Simulation summary

formula, space group, case, theory, remark, result
MgO(100) at zero adsorbate coverage, -, "reaction Mg(dmae)2* + 2 H* (on O) → Mg vacancy holding 2 H + Mg(dmae)2(g) (dmae = 2-dimethylaminoethoxide) at a top Mg atom (originally bonded to 5 O), lateral cell area of 1.41 nm²", rev-vdW-DF2//r²SCAN+rVV10, not checked against measurements; a state may be metastable; crowded by its periodic images, desorption energy of the etch product 3.02 eV
gaseous SbCl3(NHMe2), -, name: trichloro(dimethylamine)antimony, ωB97M-V//ωB97X-D3(BJ), -, Cl 3p share of the orbital emptied by vertical ionization 31 %; N 2p share of the orbital emptied by vertical ionization 26 %; Sb 5s share of the orbital emptied by vertical ionization 16 %; Sb 5p share of the orbital emptied by vertical ionization 15 %; H 1s share of the orbital emptied by vertical ionization 5 %; root-mean-square radius of the orbital emptied by vertical ionization 2.4 Å
gaseous PO2H, -, name: hydridodioxophosphorus, G0W0@ωB97X-D3(BJ)//ωB97X-D3(BJ), -, "binding energy of occupied level 1 (counted from the highest, with levels of like energy grouped) 13.0 eV; binding energy of occupied level 2 (counted from the highest, with levels of like energy grouped) 13.2 eV; binding energy of occupied level 3 (counted from the highest, with levels of like energy grouped) 15.3 eV; binding energy of occupied level 4 (counted from the highest, with levels of like energy grouped) 15.5 eV; binding energy of occupied level 5 (counted from the highest, with levels of like energy grouped) 16.5 eV"
Zn₂SnO₄ (P₄₁₂₂) doped to 1.5×10²¹ cm⁻³ with H on the O sublattice (3.12% of sites), -, "ordered neutral dopants, site coordinated by 3 Zn + 1 Sn, undoped-host r2SCAN lattice, point symmetry 1, no SOC", TASK on r²SCAN geometries, the same calculation in HSE06 missed its lab check; the Fermi level is uncertain, Fermi level above the valence band edge 4.082 eV; rise of the absorption edge 1.188 eV
the reaction N2H4* → 2 NH2* on Mo(110) precovered with 2.7 N(CH3)2 per nm², -, 1.12 nm² cell, rev-vdW-DF2, this method missed its lab check on clean surfaces' barriers; any barrier to entering the layer is left out, energy of the transition state relative to the gas-phase reactant -1.19 eV
Rh(c-C(CH₂)CHCHCHCH)* → Rh* + c-C(CH₂)CHCHCHCH* on Rh(211), -, -, harmonic transition-state theory on optB88-vdW//rev-vdW-DF2, "the same calculation in rev-vdW-DF2 missed its lab check on barriers; an adsorbate's ring lies on the surface, and has nearly left its metal", log10 of the forward rate constant in s⁻¹ (200 °C) 7.8; log10 of the forward rate constant in s⁻¹ (300 °C) 8.7; log10 of the forward rate constant in s⁻¹ (400 °C) 9.3
NbBr₅ adsorbed on the Si-terminated NbSi₂(101̄2) surface pre-covered by 16.9 Nb nm⁻², -, simulation cell of 1.53 nm² in the surface plane, optB88-vdW//rev-vdW-DF2, the same calculation in rev-vdW-DF2 missed its lab check on clean surfaces; the surface itself rearranges; a bond is so stretched that an adsorbate may be little more than its pieces; the layer rearranges into a lower form than its reference; an adsorbed state may be short-lived; it may split as it lands; the layer is metastable, adsorption energy (negative if bound) -6.68 eV
Mg segregant at the Σ11 (332)[11̄0] STGB in fcc Al, -, one impurity atom per 1.12 nm², GGA-PBEsol, the same calculation in r2SCAN missed its lab check, segregation energy from a substitutional site in bulk Al (negative if bound) (most stable site) -0.23 eV
NbN, P-6m2, "dissolved Sb, rich limits set by the pure elements or spontaneous vacancies, ignoring other compounds", r2SCAN meta-GGA, this method missed its lab check, "equilibrium activation energy of diffusion by Nb vacancies, from its most stable site (Nb-rich) 6.43 eV; equilibrium activation energy of diffusion by Nb vacancies, from its most stable site (N-rich) 3.78 eV"
"Mg- and Nb-codoped o-Hf₀.₅Zr₀.₅O₂ (Pca2₁), Mg at 6.25% and Nb at 12.5% of the cation sublattice", -, "0 GPa, Hf₁₃Zr₁₃Nb₄Mg₂O₆₄ quasirandom supercell, single configuration", GGA-PBEsol, not checked against measurements, lattice constant a 5.230 Å; lattice constant b 5.005 Å; lattice constant c 5.039 Å
"Mo₅Si₃ thermal ALD (substrate: Si-terminated Mo₅Si₃(110), pulse 1: Mo(N(CH₃)₂)4, pulse 2: SiCl₄, pulse 3: H₂)", -, "doses: 10 Pa for 2 s then 100 Pa for 10 s then 100 Pa for 10 s, with 5 s purges", a mean-field microkinetic model on optB88-vdW//rev-vdW-DF2 (worse than guessing on published processes), "this model missed its lab check; growth from the precursor alone may be false; the model has no sink for the precursor's carbon, so any that stays limits growth; no growth of Mo5Si3, with solid C favoured; that may be false, as this functional puts deposition too far uphill", net Mo growth per cycle (100 °C) 0.00 atoms/nm²; net Si growth per cycle (100 °C) 0.00 atoms/nm²
Co on the Si site at the (101) twin boundary in MnP-type NiSi, -, "solute swapped for a Si atom 1.8 Å from the plane of the boundary, one per 1.01 nm² of boundary area", r2SCAN meta-GGA, not checked against measurements, segregation energy from a substitutional site in bulk NiSi (negative if bound) -0.01 eV
Si₂Cl₆* → 2 SiCl₃* on Si-terminated tetragonal MoSi₂(112) with 4.8 I/nm² preadsorbed, -, simulation cell of 1.24 nm² in the surface plane, harmonic transition-state theory on rev-vdW-DF2, "this method missed its lab check on clean surfaces' barriers; the barrier may be too high, as the path starts above the reactants' lowest state; the surface itself rearranges; the layer rearranges into a higher form than its reference, and a lower one may exist; may be too fast, as any rise to the separated fragments isn't counted", "log10 of the forward rate constant in s⁻¹ (200 °C) -15.9; log10 of the forward rate constant in s⁻¹ (300 °C) -11.1; log10 of the forward rate constant in s⁻¹ (400 °C) -7.7; log10 of the reaction probability per collision from the gas (300 °C, if the layer doesn't block it) -25.0"
Ru2Al3, I4/mmm, Ar migration by the interstitial mechanism, r2SCAN meta-GGA, "not checked against measurements; the small cell strains the interstitial, raising its energy; the small cell strains the saddle, raising its energy; a lower path may have been missed", migration barrier for diffusion in three dimensions (without zero-point energy) 2.01 eV; migration barrier for diffusion in three dimensions (with zero-point energy) 2.00 eV
monoclinic HfO2, P21/c, "Si on Hf's site next to W on Hf's site, net spin 2 μB at charge 0 and 1 μB at charge -1, in a metastable form at charge 0", r2SCAN meta-GGA, may be a broken-symmetry spin state, mass-weighted displacement ΔQ between the charge states (0/-1) 1.36 amu^½ Å; largest displacement of an atom between the charge states (0/-1) 0.10 Å
(001)-oriented anatase TiO₂ after surface hydroxylation (4.7 × 10¹⁴ terminal OH groups/cm²), -, "adsorbed product of the step O-Ti(NMe2)3* + OH → O-Ti(NMe2)2(OH)* + NMe2 (earlier: Ti(NMe2)4 binds at O-H and loses NMe2 as HNMe2), adsorption density 0.78 nm⁻²", r²SCAN on r²SCAN+rVV10 geometries, the real surface's full reconstruction is left out; the product may have lower forms, shift of the vacuum level by the adsorbate (relative to the adsorbate-free surface) -0.31 eV
"Si0.5Ge0.5(100)-(2×1), with one H on each dimer atom", -, "etch step (*Si)GeH3 + H(g) → *Si• + GeH4(g) (H• breaking the last Ge-Si back bond, from the Ge side; once the site has reacted with 2 H2), at a site with one Ge that starts bonded to H at 1.53, H at 1.53, H at 1.54 and Si at 2.40 Å, whose 2.40 Å bond breaks, 1.22 nm² cell", r²SCAN+rVV10, one random arrangement of the alloy, zero-point correction to the adsorption energy before reaction 0.02 eV
ordered Hf₀.₅Zr₀.₅O₂, #7, "Ti-La pair (Ti_Hf–La_Hf), defect with net charge -1 in the polar orthorhombic polymorph, (001) planes occupied alternately by hafnium and zirconium", r2SCAN meta-GGA, such values missed their lab check, initial-state O 1s binding-energy shift from the perfect crystal (mean over 2 atoms 3.1 Å from the defect's centre) -0.33 eV; initial-state O 1s binding-energy shift from the perfect crystal (one atom 3.2 Å from the defect's centre) -0.07 eV; initial-state O 1s binding-energy shift from the perfect crystal (one atom 3.7 Å from the defect's centre) -0.02 eV; initial-state O 1s binding-energy shift from the perfect crystal (one atom 3.8 Å from the defect's centre) 0.01 eV; initial-state O 1s binding-energy shift from the perfect crystal (one atom 3.9 Å from the defect's centre) -0.12 eV; initial-state O 1s binding-energy shift from the perfect crystal (one atom 4.0 Å from the defect's centre) -0.33 eV
V_O near the interface of orthorhombic Hf₀.₅Zr₀.₅O₂ with its (100) face on amorphous Al₂O₃, -, "5.9 Å into the orthorhombic Hf0.5Zr0.5O2 from interface 1, total charge 0, reaction: among the atoms of the O vacancy + H2, a step that breaks Zr-H and Hf-H and forms Hf-H", HISS, one path at one site in one model; not checked against measurements, energy of the final state relative to the neutral site alone and H2 in the gas -1.22 eV
bare (110)-oriented RuO₂ surface, -, "ordered monolayer of the alcohol C4H10O (R-OH → RO* + H*, R = butyl, H* on a surface anion), 2-molecule cell, 3.4 molecules/nm²", r²SCAN+rVV10 on rev-vdW-DF2 geometries, not checked against measurements; r2SCAN+rVV10's magnetism here may be an artefact, work function of the uncoated surface 5.62 eV
pristine Pt(111), -, "ordered monolayer of the thiol C7H8S (R-SH → RS* + ½ H2, R = benzyl), 2-molecule cell, 4.28 molecules/nm²", rev-vdW-DF2, this kind of calculation missed its lab check; such tilts were far too large, mean tilt of the tails from the surface normal 41 degrees
IrO2, P42/mnm, "He migration by the interstitial mechanism, in the slowest direction, within the (001) plane", r²SCAN+rVV10 + harmonic transition-state theory on rescaled r²SCAN geometries and vibrations, "not checked against measurements; rough, as the barrier is comparable to kT", log10 of the diffusivity in m²/s (100 °C) -29.2; log10 of the diffusivity in m²/s (400 °C) -19.2; log10 of the diffusivity in m²/s (800 °C) -14.5; activation energy of diffusion (Arrhenius slope at 400 °C) 1.67 eV; log10 of the diffusion prefactor D0 in m²/s (400 °C) -6.7
amorphous Ga-Zn-O with Ga:Zn = 1:2, -, "O atom (bonded to 1 Ga and 2 Zn; 3.84 Å from the defect) at an O vacancy (charge 0; the missing O was bonded to 4 Zn; nearest metals Zn at 1.7 Å, Zn at 1.8 Å, Zn at 2.0 Å, Zn at 3.1 Å and Zn at 3.3 Å)", HSE06 on r²SCAN geometries, such values missed their lab check; a learned potential made the glass, quadrupole coupling C_Q of ¹⁷O 4.96 MHz
Se-doped 3C-SiC (F-43m) with 3.12% of the Si sites substituted (1.5×10²¹ cm⁻³), -, "periodically repeated neutral impurity with -43m point symmetry, at the pure host's r2SCAN lattice constants, SOC not included", LAK on r²SCAN geometries, "not checked against measurements; another form is close in energy, and other methods may prefer it; the Fermi level is uncertain", Fermi level above the conduction band edge 0.811 eV
WBr₃I₂ + HI → WBr₂I₃ + HBr (gas-phase protonolysis), -, -, transition-state theory with Eckart tunneling on PW6B95-D3(BJ)//ωB97X-D3(BJ), the same calculation in ωB97M-V missed its lab check on rates; strong spin-orbit coupling is left out, "log10 of the rate constant in cm³ molecule⁻¹ s⁻¹ (100 °C, high-pressure limit) -15.4; log10 of the rate constant in cm³ molecule⁻¹ s⁻¹ (200 °C, high-pressure limit) -15.1; log10 of the rate constant in cm³ molecule⁻¹ s⁻¹ (300 °C, high-pressure limit) -14.9; log10 of the rate constant in cm³ molecule⁻¹ s⁻¹ (400 °C, high-pressure limit) -14.7"
rhombohedral LaAlO₃, -, "Mg-F pair (Mg_Al–F_O), global-minimum configuration found for each charge state", HSEsol, not checked against measurements, transition level above valence band (+1/0) 0.18 eV
alpha-quartz SiO₂, -, "Re atom occupying a Si lattice site (Re_Si), charge 0, spin 1/2, about C2 symmetry, nucleus: O with 2 Si at 1.61 to 1.62 Å, 3.47 Å from the atom with the most spin, mean of 2 alike", PBEsol on HSE06 geometries, -, isotropic ¹⁷O hyperfine coupling a -0.80 MHz; axial ¹⁷O hyperfine coupling b (A∥ = a + 2b) -0.33 MHz; quadrupole coupling eQVzz/h of ¹⁷O -5.23 MHz; net spin on the atom (in its Voronoi cell) 0.001 electrons
decomposition of adsorbed CHCHCC to adsorbed C₂H₂ and adsorbed C2 on Co/Si-terminated CoSi₂(110), -, -, harmonic transition-state theory on r²SCAN+rVV10//rev-vdW-DF2, the same calculation in rev-vdW-DF2 missed its lab check on barriers, "log10 of the forward rate constant in s⁻¹ (200 °C) 2.4; log10 of the forward rate constant in s⁻¹ (300 °C) 4.3; log10 of the forward rate constant in s⁻¹ (400 °C) 5.7; log10 of the backward rate constant in s⁻¹ (300 °C, per site at unit coverages) 3.2"
vitreous HfSiO₄, -, "reaction Si-O + H2S → Si-SH + H-O of one molecule with one Si-O bond, min. found across such bonds", r²SCAN+rVV10, "barely checked against measurements; a learned potential made the glass; probably about 0.2 eV too low, to judge by coupled cluster on molecules; the search is unsure in glasses with a metal; the molecule may have easier ways to react; the attacked bond doesn't fully break; a higher saddle may lie on the way", transition-state energy (relative to the free gas and the empty glass) 0.08 eV
trigonal Ni₂Al₃, #164, "vanadium atom occupying a Ni lattice site, Δμi ≤ 0 and vacancy E_f ≥ 0 as the only bounds on the rich limits, no limits from other compounds", r2SCAN meta-GGA, not checked against measurements, "solution energy (Ni-rich, V from bulk V) 2.69 eV; solution energy (Al-rich, V from bulk V) 1.09 eV"
H-terminated Si(100)-(2×1) (one H per dimer atom), -, "band of the symmetric C-H stretch of CH3 bonded to C (4 modes per cell) at the reacting site after the step Si-H* + Ir(acac)3 → Si-Ir(acac)2* + Hacac, lateral cell size 1.2 nm²", rev-vdW-DF2, not checked against measurements; the product may have lower forms, "infrared intensity (per cell, field normal to the surface) 4.4 km/mol"
amorphous InGaZnO4 of low density (4.75 g/cm³), -, "Ga atom (bonded to 4 O; 3.30 Å from the defect) at an O vacancy with one H 4.1 Å away (charge +1; as H on metal; the missing O was bonded to 2 Ga and 1 Zn; the metals nearest to the vacant site are Zn at 2.0 Å, Ga at 2.5 Å, Ga at 3.3 Å, In at 3.6 Å and In at 3.7 Å)", r2SCAN meta-GGA, such values missed their lab check; a learned potential made the glass; includes a lasting rearrangement of the glass, quadrupole coupling C_Q of ⁷¹Ga 18.1 MHz; field-gradient asymmetry η 0.82